Calculated properties

HSE06 predicts that a (10-11)-cut slab of aluminum (Al) (ca. 11 Å thick, outermost aluminum exchanged for copper) has a DOS within ~0.2 eV of EF of 0.322 states/eV per atom.

PET-OMAD-S (machine-learned potential) predicts that RuPd5GeSi2(110) (Amm2) (5.2 Å thick film) has a surface energy of 1.80 J/m2.

HSE06 predicts that Zn substituting for Si (4-fold site) in La2TiRh4Si3 (C222) (1 in 9) has a substitution energy E_sub of 1.44 eV.

r2SCAN gives the (101) surface of Cu2SiSe4 (I-42m) (18.9 Å film) a surface energy of 0.31 J/m2.